Calculated properties

Calculations on Li2Br3 (R-3c) (at 2 GPa) with GGA-PBEsol yield a density of states within about 0.2 eV of the Fermi level of 0.965 states/eV per atom.
With GGA-PBE, we obtain for Fe2CoPt (Amm2) (+3% uniaxial strain along [001]) a longest distance from Co to its first shell of neighbours of 2.736 Å and a mean transverse strain of -1.050 %.
Calculations on Lu2CoZrO6 (Fm-3m, no. 225) with BLYP yield a magnetic moment of 0.1 μB per atom.
Calculations on Cu3Bi3Sn2 (P4mm, no. 99) with GGA-PBE yield a volume of 23 Å³ per atom.
Calculations on Co5Pd3 (C2/m, no. 12) with PET-OMat-S (machine-learned potential) yield a volume of 13 Å³ per atom.
With mBJ, we obtain for chalcopyrite BeSiN2 (I-42d) (+0.8% uniaxial strain along [001]) (remark: doubtful) a hole mass (harmonic mean over directions) of 0.793 m_e.
Calculations on Co3AlSnS2 (R-3m, no. 166) with PET-OMat-S (machine-learned potential) (remark: without LO-TO splitting) yield a highest zone-center phonon of 437 cm⁻¹.
With r2SCAN+D3(BJ), we obtain for an isolated sheet of ZnCl2 (+2% biaxial strain in its plane) an ionization energy of 8.3 eV.